DFT results

[r2SCAN ΔSCF] IGZO (InGaZnO4) (P2/m, No. 10), defect pair of a F interstitial defect and Hf replacing In, Ga and Zn ordered in rows, charge 0, on the In site with 6 O at 2.17 to 2.23 Å, atom: O with 1 Zn at 2.03 Å, 2 In at 2.05 to 2.21 Å, 1 Hf at 2.12 Å and 1 F at 2.27 Å, 2.1 Å from the defect (remark: such values missed their lab check): oxygen 1s core-electron binding energy minus its value at the same site in the defect-free lattice = -0.31 eV, O 1s core-level binding energy shift relative to the average over O sites in the perfect crystal = -0.54 eV, initial-state O 1s binding-energy shift with respect to the corresponding site in the pristine crystal = -0.46 eV, final-state relaxation contribution to the O 1s BE shift from the perfect-lattice value at the same site = 0.15 eV
[r2SCAN ΔSCF on r2SCAN+rVV10 geometries] low-cristobalite SiO2 (101) facet terminated by single silanols at 4.9/nm², O atom (in H3O3Si; bonded to O and Si) of the adsorbed product of the step O-SiH3* + O3 → O-SiH2(OOOH)* (earlier: SiH3(NiPr2) binds at O-H and loses NiPr2 as HNiPr2), θ = 0.61 nm⁻² (remark: not checked against measurements; the product may have lower forms): ΔE_B(O 1s) relative to O-bound O in O3 gas = -2.93 eV, initial-state (IS) contribution to the O 1s core-electron binding energy (CEBE) shift from O bound to another O atom in gaseous O3 = -1.42 eV, final-state part of ΔBE(O 1s) vs. O bonded to O in O3(g) = -1.51 eV